First-principles data

| compound | system | functional | remark | result |
|---|---|---|---|---|
| reaction cyclo[CH(SiCl)CHCHCHCH]* → cyclo[CH(Si)CHCHCHCH]* + Cl* on Mo/Si-terminated tetragonal MoSi2(110) | - | RPBE//rev-vdW-DF2 | not checked against measurements | reaction energy (each species adsorbed separately) -0.02 eV |
| model SiOCH: methylated a-SiO$_{2}$, 2.8 Si-CH$_{3}$ nm⁻², 1.4 OH nm⁻² | reaction [C4H12NSi]* + Ru(tmm)(CO)3 → [C4H12NSi]Ru(tmm)(CO)2* + CO (Ru(tmm)(CO)3 = tricarbonyl(trimethylenemethane)ruthenium) at a full inhibitor layer of bis(dimethylamino)dimethylsilane (bound by SiMe2(NMe2)2 + H* → SiC4H12N* + C2H7N; 0.7 per nm²), 1.45 nm² surface unit cell | r2SCAN+rVV10 | not checked against measurements; one patch of a glass that a learned potential made; the slab may have a lower form | reaction energy (from the separated reactants to the adsorbed products) 0.59 eV; reaction energy (from the separated reactants to the separated products) 0.77 eV |
| reaction CH$_{2}$CHCO* + O* → CH$_{2}$CCO* + OH* on the Rh(111) surface | - | optB88-vdW//rev-vdW-DF2 | not checked against measurements | reaction energy (each species adsorbed separately) 0.53 eV |
| the reaction SiFN(CH3)2* → N(CH3)2* + SiF* on Si-terminated CoSi2(111) | - | optB88-vdW//rev-vdW-DF2 | not checked against measurements | reaction energy (each species adsorbed separately) 0.23 eV |